compound, space group, case, method, remark, surface energy γ [J/m^2]
Y16Zn7PdS32, P-43m, (110) surface, DFT (r2SCAN), -, 0.72
LuY17Ir6O36, P1, (210) surface, DFT (r2SCAN), may be polar, 1.56
NiAlGe, F-43m, "(331) surface, no spin", r2SCAN+rVV10, -, 1.76
Cd2ZnTe3, Cc, (010) surface, DFT (r2SCAN), -, 0.28
In₂Se₂S, "I4₁md, tetragonal", (310) face, r2SCAN+rVV10, perhaps lowered by a distortion, 0.50
MgIr4B4, P42/n, (100) surface, DFT (r2SCAN), -, 1.29
fcc strontium, -, (100) face, DFT (r2SCAN), -, 0.37
BaGd₂NiO₅, "Immm, orthorhombic", (010) face, r2SCAN+U+rVV10, -, 1.20